DFT results

Within B3LYP-D4/C-PCM with no outer waters, aqueous [Pd(NH3)3(OH)]⁺ (square planar, singlet) is found to have a shortest bond length from Pd to ammonia of 2.064 Å, a longest bond length from Pd to ammonia of 2.076 Å and a Pd–OH bond length of 2.006 Å.